Simulation summary

DD-PBE0 on HSE06 geometries run on ferroelectric orthorhombic hafnium oxide, La at the Hf position, charge +1, spin 1, about C1 symmetry, nucleus: Hf with 7 O at 2.03 to 2.26 Å, 8.28 Å from the atom with the most spin (remark: a lower, rearranged state exists; the defect's images may have set the spin's place; the electron may be partly the host's own; the isotropic part lacks core polarization) finished: A_iso(¹⁷⁷Hf) = 6.21 MHz, axial part (A∥ − A_iso)/2 of the ¹⁷⁷Hf hyperfine tensor = 2.57 MHz